Computed values

HfSi6C7 in R3m by B3LYP => computed lowest direct bandgap 2.457 eV
Cd6Se5Te in R3, under uniaxial strain of +2% in the [0001] direction by PBE0@PBE => computed lowest direct bandgap 2.027 eV